DFT results

crystal & symmetry & system & theory & remark & result \\
\hline
intermetallic LaIrAg & Imma, No. 74 & - & HSE06 & - & enthalpy of formation -0.39 eV/atom \\
iron niobium sulfide FeNb$_{2}$S$_{6}$ & Cm, No. 8 & +1.6% [010] uniaxial strain & HSE06+D3 & - & maximum distance from Fe to its first-shell neighbors 2.311 Å; average strain perpendicular to the loading direction -0.404 % \\
SeS & P1, No. 1 & - & r2SCAN+D4 & doubtful & m$_{h}$* (harmonic average over directions) 0.812 mₑ \\
intermetallic TiPd$_{2}$Ag$_{4}$ & C2/m, No. 12 & +1% [010] uniaxial strain & OFR2 & - & mean density of states in a window of roughly ±0.2 eV centred on E$_{F}$ 0.474 states/eV per atom \\
Ga$_{4}$NAs$_{3}$ & Cm, No. 8 & +2.25% shear deformation between [010] and [100] & MACE-MPA-0 (machine-learned potential) & - & strain energy per atom 0.793 meV per atom; shear component of the stress tensor 0.555 GPa \\
copper indium aluminum oxide Cu$_{2}$InAlO$_{4}$ & P2/m, No. 10 & ε$_{biax}$ = +1% in the (100) plane & PBEsol & doubtful & m$_{h}$* (harmonic average over directions) 1.168 mₑ \\
C$_{18}$H$_{16}$S$_{2}$ & P2$_{1}$/c, No. 14 & 3 GPa & SCC-DFTB+LJ (tight binding) & doubtful & m$_{h}$* (harmonic average over directions) 3.354 mₑ \\
LiLuS2 & R-3m & -4.5% biaxial strain in the (0001) plane & DD-r2SCANH & - & calculated minimum direct energy gap 4.300 eV \\